Crystal; System; Functional; Remark; Average ICOHP of intact back bonds to Ge and Si before modification, for surface Si that bonds to 1 added Cl [eV]; avg. ICOHP of intact Si–Ge/Si–Si back bonds, after modification, surface Si with 1 added Cl [eV]
Si0.5Ge0.5(100)-(2×1) surface with one H on each dimer atom, after Cl has replaced 3.3 H per nm²; 1.23 nm² surface cell; r²SCAN+rVV10; "from a provisional projection; one random arrangement of the alloy"; -5.32; -5.29